* reaction Ru(C6H6)(chd)* → Ru(cyclo[CH2CHCHCHCHCH])(C6H6)* + H* on Ru(10-15) precovered with 5.9 CO per nm², 1.69 nm² cell, chd: 1,3-cyclohexadiene: harmonic transition-state theory on RPBE//rev-vdW-DF2 (remark: any barrier to entering the layer is left out; may be too fast, as any rise to the separated fragments isn't counted) log10 of the reaction probability per collision from the gas (300 °C, if the layer doesn't block it) -13.1
* Mo(C6H6)2* dissociation into Mo(C6H6)* and C6H6* on O-precovered Mo(321) (10.8 O/nm²), periodic surface cell of 1.67 square nanometres: harmonic transition-state theory on rev-vdW-DF2 (remark: this method missed its lab check on clean surfaces' barriers; the barrier may be far too high, as the top wasn't joined to the reactant; no saddle, as the path falls straight to the products; may be too fast, as any rise to the separated fragments isn't counted) log10 of the reaction probability per collision from the gas (300 °C, if the layer doesn't block it) -11.6
* Zn(C2H5)2* → Zn(C2H5)* + C2H5* on iridium(111) with a preadsorbed acac layer of 3.1 acac per nm², 1.61 nm² cell, acac: acetylacetonate: harmonic transition-state theory on r2SCAN+rVV10//rev-vdW-DF2 (remark: the same calculation in rev-vdW-DF2 missed its lab check on clean surfaces' barriers; the layer has a lower arrangement that the search missed; the layer rearranges into a higher form than its reference, and a lower one may exist; the search may have missed a lower arrangement of the layer; getting through the layer probably has a higher barrier; may be too fast, as any rise to the separated fragments isn't counted) log10 of the reaction probability per collision from the gas (300 °C, if the layer doesn't block it) -3.1